Calculated properties

compound & system & theory & remark & indium 3d core-level binding energy minus its mean value in the film without defects [eV] \\
\hline
amorphous InGaZnO4 & In atom (with a share of the trapped electrons; neighbours O at 2.10, 2.30 and 2.34 Å; nearest metal In at 2.82 Å; 2.56 Å from the defect) at interstitial H (charge -1; as a hydroxyl; nearest metals In at 2.5 Å, In at 2.5 Å, In at 2.6 Å, Zn at 2.9 Å and Ga at 3.1 Å) & HSE06 ΔSCF on r2SCAN geometries & not checked against measurements; a learned potential made the glass; metals trap two of the electrons, and in HSE06 such forms are almost never as stable as charge +1; includes a lasting rearrangement of the glass; without the cell's charged background, about 0.2 eV higher per unit of positive charge & -0.05 \\
amorphous In-Ga-Zn oxide (In:Ga:Zn = 1:1:4) & In atom (neighbours O at 2.12, 2.13, 2.15, 2.22 and 2.46 Å; nearest metal Zn at 2.98 Å), defect-free, quenched sample 1 & LAK ΔSCF on r2SCAN geometries & not checked against measurements; a learned potential made the glass & 0.39 \\
amorphous In2O3 & In atom (with a share of the trapped electrons; neighbours O at 2.18, 2.19, 2.20 and 2.23 Å; nearest metal In at 2.86 Å; 1.82 Å from the defect) at an O vacancy (charge 0; the missing O was bonded to 3 In; nearest metals In at 1.8 Å, In at 1.8 Å, In at 2.5 Å, In at 3.4 Å and In at 3.7 Å) & LAK ΔSCF on r2SCAN geometries & not checked against measurements; a learned potential made the glass & 0.21 \\
a-In–Ga–Zn–O with cation ratio In:Ga:Zn = 1:3:2 & In atom (with a share of the trapped electrons; neighbours O at 2.12, 2.15 and 2.23 Å; nearest metal Ga at 2.67 Å; 1.44 Å from the defect) at an O vacancy (charge 0; the missing O was bonded to 2 In, 1 Ga and 1 Zn; nearest metals In at 1.4 Å, Ga at 1.6 Å, In at 2.5 Å, Zn at 2.6 Å and Ga at 3.7 Å) & HSE06 ΔSCF on r2SCAN geometries & not checked against measurements; a learned potential made the glass & -0.02 \\